bare Ru(0001) vs. a-SiO2 (4.1 OH/nm²), initial uptake of RuO4 after the inhibitor 1,3-dimethylimidazol-2-ylidene (100 Pa; a full layer wherever it stays), precursor at 10 Pa / transition-state theory on rev-vdW-DF2//r2SCAN+rVV10 (no better than guessing on published processes) (remark: this method missed its lab check on sticking probabilities; first steps on ideal surfaces, not a film's selectivity; one patch of a glass that a learned potential made; the slab has a lower form; this approach missed its lab check on selectivity; uptake on Ru(0001) may be too high; uptake on SiO2 may be too high) / lg of the substrate-to-substrate uptake rate ratio, Ru(0001) divided by SiO2, T = 150 °C: 11.0 / lg of the substrate-to-substrate uptake rate ratio, Ru(0001) divided by SiO2, T = 250 °C: 9.6